{"compound": "TiN", "system": "constrained to the HfN lattice", "method": "DFT (LDA)", "near-Fermi-level density of states (DOS, window half-width ≈ 0.2 eV) [states/eV per atom]": 0.527, "mean Fermi speed [10⁵ m/s]": 5.940}
{"compound": "WNBr", "space_group": "P-6m2, #187", "method": "DFT-PBE", "near-Fermi-level density of states (DOS, window half-width ≈ 0.2 eV) [states/eV per atom]": 0.811}
{"compound": "MoReS4", "space_group": "P-6m2", "system": "on the lattice of MoReSe4", "method": "rev-vdW-DF2", "near-Fermi-level density of states (DOS, window half-width ≈ 0.2 eV) [states/eV per atom]": 0.475}
{"compound": "ZrTi2VSi4", "space_group": "Pmm2, #25", "system": "under 16 GPa", "method": "DFT-PBE", "near-Fermi-level density of states (DOS, window half-width ≈ 0.2 eV) [states/eV per atom]": 0.619}
{"compound": "CuIn4AuSn4", "space_group": "C2, #5", "method": "DFT-PBEsol", "remark": "doubtful: the k-mesh, or the interpolation on it, may be too coarse", "near-Fermi-level density of states (DOS, window half-width ≈ 0.2 eV) [states/eV per atom]": 0.382}
{"compound": "La2CoO4", "space_group": "I4/mmm", "system": "+1.2% biaxial strain in the (001) plane", "method": "DFT-PBEsol", "near-Fermi-level density of states (DOS, window half-width ≈ 0.2 eV) [states/eV per atom]": 0.405, "near-E_F spin polarization [%]": -63.48, "maximum local spin moment [μB]": 1.425, "E_strained − E_unstrained [meV/atom]": 2.835, "mean in-plane stress σ_∥ (positive = tensile) [GPa]": 2.937, "measured": "unstrained La2CoO4 (Cmce): ordered moment 2.9 μB (for Co)"}
{"compound": "CuGa2SnN4", "space_group": "P-6m2, #187", "method": "PBE+D3", "near-Fermi-level density of states (DOS, window half-width ≈ 0.2 eV) [states/eV per atom]": 0.204}
{"compound": "CuGaO2", "space_group": "P3m1", "method": "DFT-r2SCAN", "near-Fermi-level density of states (DOS, window half-width ≈ 0.2 eV) [states/eV per atom]": 0.330, "mean Fermi speed [10⁵ m/s]": 1.742, "near-E_F spin polarization [%]": -58.78, "maximum local spin moment [μB]": 0.185}
{"compound": "Ge2SbGaTe5", "space_group": "P3m1", "system": "at 4 GPa", "method": "rSCAN", "near-Fermi-level density of states (DOS, window half-width ≈ 0.2 eV) [states/eV per atom]": 0.242}
{"compound": "MnCoB2", "space_group": "Pmn21, #31", "method": "DFT (LDA)", "near-Fermi-level density of states (DOS, window half-width ≈ 0.2 eV) [states/eV per atom]": 0.617, "near-E_F spin polarization [%]": -34.67, "maximum local spin moment [μB]": 1.481}
{"compound": "Fe6PtNi", "space_group": "P4/mmm, #123", "system": "[100] axis strained uniaxially by -1.5%", "method": "WC", "near-Fermi-level density of states (DOS, window half-width ≈ 0.2 eV) [states/eV per atom]": 1.060, "near-E_F spin polarization [%]": -45.95, "maximum local spin moment [μB]": 2.681}
{"compound": "Fe2Ru3Ni3", "space_group": "Pmmm, #47", "method": "DFT-PBEsol", "near-Fermi-level density of states (DOS, window half-width ≈ 0.2 eV) [states/eV per atom]": 1.094, "near-E_F spin polarization [%]": 2.30, "maximum local spin moment [μB]": 2.359}
{"compound": "PtTe", "space_group": "R-3m, #166", "system": "biaxial ε_∥ = +1%, (0001) plane", "method": "DFT-PBE", "near-Fermi-level density of states (DOS, window half-width ≈ 0.2 eV) [states/eV per atom]": 0.490, "mean Fermi speed [10⁵ m/s]": 7.695}
{"compound": "Mn3Fe3Sn2", "space_group": "P-6m2, #187", "system": "+1% equibiaxial strain in (0001), other strain components zero", "method": "DFT-PBEsol", "near-Fermi-level density of states (DOS, window half-width ≈ 0.2 eV) [states/eV per atom]": 0.793, "near-E_F spin polarization [%]": 24.26, "maximum local spin moment [μB]": 1.907, "E_strained − E_unstrained [meV/atom]": 2.802, "mean in-plane stress σ_∥ (positive = tensile) [GPa]": 3.418}
{"compound": "alpha-WP2", "system": "[010] axis strained uniaxially by -3%", "method": "DFT-PBE", "near-Fermi-level density of states (DOS, window half-width ≈ 0.2 eV) [states/eV per atom]": 0.258}
{"compound": "Al4C2Sn", "space_group": "R3m, #160", "system": "under 8 GPa", "method": "DFT (LDA)", "near-Fermi-level density of states (DOS, window half-width ≈ 0.2 eV) [states/eV per atom]": 0.231}
{"compound": "ordered Zr0.5Hf0.5Si", "space_group": "Pmmn, #59", "system": "constrained to the ZrTiSi2 lattice", "method": "DFT-PBEsol", "near-Fermi-level density of states (DOS, window half-width ≈ 0.2 eV) [states/eV per atom]": 0.389}
{"compound": "RbCuAlN2", "space_group": "P-4m2", "system": "+1% biaxial strain in the (001) plane", "method": "DFT-PBE", "near-Fermi-level density of states (DOS, window half-width ≈ 0.2 eV) [states/eV per atom]": 0.534, "near-E_F spin polarization [%]": 24.54, "maximum local spin moment [μB]": 0.244, "E_strained − E_unstrained [meV/atom]": 1.088}
{"compound": "Co4HfZrSi4", "space_group": "Cmmm, #65", "system": "biaxial ε_∥ = +3%, (001) plane", "method": "DFT-PBE", "near-Fermi-level density of states (DOS, window half-width ≈ 0.2 eV) [states/eV per atom]": 0.521}
{"compound": "CdSnSTe", "space_group": "P3m1, #156", "system": "constrained to the CdHgSTe lattice", "method": "DFT-PBE", "remark": "doubtful", "near-Fermi-level density of states (DOS, window half-width ≈ 0.2 eV) [states/eV per atom]": 0.090}
{"compound": "MnTe", "space_group": "P63/mmc, #194", "system": "under 2 GPa", "method": "vdW-DF", "remark": "doubtful", "near-Fermi-level density of states (DOS, window half-width ≈ 0.2 eV) [states/eV per atom]": 0.288}
{"compound": "ordered Ta0.5Nb0.5C", "space_group": "R-3m, #166", "method": "DFT-PBE", "near-Fermi-level density of states (DOS, window half-width ≈ 0.2 eV) [states/eV per atom]": 0.338, "mean Fermi speed [10⁵ m/s]": 7.486}
{"compound": "Pb2TiNbO6", "space_group": "P4/mmm, #123", "method": "DFT-PBEsol", "near-Fermi-level density of states (DOS, window half-width ≈ 0.2 eV) [states/eV per atom]": 0.242, "near-E_F spin polarization [%]": 1.62, "maximum local spin moment [μB]": 0.070}
{"compound": "Co2Pd", "space_group": "Immm, #71", "method": "DFT-PBE", "near-Fermi-level density of states (DOS, window half-width ≈ 0.2 eV) [states/eV per atom]": 1.103, "mean Fermi speed [10⁵ m/s]": 2.905, "near-E_F spin polarization [%]": -75.64, "maximum local spin moment [μB]": 1.799}